First-principles data

Calculations on BaLaGaO$_{4}$ in P2$_{1}$2$_{1}$2$_{1}$, No. 19 with DFT-HSE06 yield a computed least direct gap of 5.70 eV, a computed band gap with spin-orbit coupling of 5.68 eV, a density of 6.35 g/cm³ and an energy above competing phases of -1 meV/atom.
Calculations on Ba$_{4}$BiInO$_{8}$ in C2/m, No. 12 with DFT-HSE06 yield a computed least direct gap of 3.12 eV, a density of 6.92 g/cm³ and an energy above competing phases of -55 meV/atom.
Calculations on Bi4Se3S3 in R3m with HSE06+D3 yield a computed least direct gap of 0.70 eV, a density of 7.45 g/cm³ and an energy above competing phases of 16 meV/atom.
Calculations on MgS in F-43m with HSEsol yield a computed least direct gap of 4.45 eV, a density of 2.09 g/cm³ and an energy above competing phases of 64 meV/atom. Experiment gives MgS (cubic, Fm-3m) a density of 2.68 g/cm³ (theoretical density).
With DFT-HSE06, we obtain for Na2Ti3O7-type Li$_{2}$Ti$_{3}$O$_{7}$ a computed least direct gap of 4.85 eV.
With DFT-HSE06, we obtain for Sc3BO6 in Cmc21 a computed least direct gap of 5.64 eV.
With DFT-HSE06, we obtain for HgInPSe in R3m a computed least direct gap of 0.64 eV.
With DFT-HSE06, we obtain for Lu$_{2}$MgO$_{4}$ in Cmcm, No. 63 a computed least direct gap of 5.25 eV.
Calculations on In$_{2}$Te$_{2}$S in Imm2, No. 44 with DFT-HSE06 yield a computed least direct gap of 1.82 eV.
Calculations on Bi$_{3}$Se$_{4}$Br in C2/m, No. 12 with DFT-HSE06 yield a computed least direct gap of 1.60 eV.
Calculations on Ga2SiSe in I-42d with DFT-HSE06 yield a computed least direct gap of 1.84 eV and a computed band gap with spin-orbit coupling of 1.67 eV.
Calculations on spinel CdIn$_{2}$O$_{4}$ with DFT-HSE06 yield a computed least direct gap of 2.61 eV and a computed band gap with spin-orbit coupling of 2.53 eV.
With DFT-HSE06, we obtain for Ge$_{2}$ON$_{2}$ in Cmc2$_{1}$, No. 36 a computed least direct gap of 4.56 eV and a computed band gap with spin-orbit coupling of 4.43 eV.
Calculations on Zn$_{3}$MoN$_{4}$ in Pmn2$_{1}$, No. 31 with DFT-HSE06 yield a computed least direct gap of 3.57 eV.
With DFT-HSE06, we obtain for LaScGe$_{2}$O$_{7}$ in P2$_{1}$/c, No. 14 a computed least direct gap of 5.47 eV and a computed band gap with spin-orbit coupling of 5.47 eV.
Calculations on HgCdS$_{2}$ in Pna2$_{1}$, No. 33 with DFT-HSE06 yield a computed least direct gap of 1.29 eV, a density of 6.08 g/cm³ and an energy above competing phases of 2 meV/atom.
With DFT-r2SCAN, we obtain for CaPtTeO$_{6}$ in P312, No. 149 a computed least direct gap of 2.90 eV.
With DFT-HSE06, we obtain for RbTl$_{2}$NbO$_{4}$ in Imm2, No. 44 a computed least direct gap of 3.86 eV and a computed band gap with spin-orbit coupling of 3.75 eV.
With DFT-HSE06, we obtain for CuZn$_{2}$AlS$_{4}$ in I$\bar{4}$2m, No. 121 a computed least direct gap of 3.14 eV.
With DFT-HSE06, we obtain for KBa2LaF8 in I4/mmm a computed least direct gap of 8.88 eV.
With DFT-HSE06, we obtain for BiSbSeBr in R$\bar{3}$m, No. 166 a computed least direct gap of 0.32 eV.
Calculations on La$_{3}$InO$_{6}$ in Cmc2$_{1}$, No. 36 with DFT-HSE06 yield a computed least direct gap of 4.41 eV.
With DFT-r2SCAN, we obtain for KLa$_{2}$NbO$_{6}$ in C2/m, No. 12 a computed least direct gap of 4.22 eV.
Calculations on rhombohedral CsInI₂ in R-3m with DFT-HSE06 yield a computed least direct gap of 3.33 eV.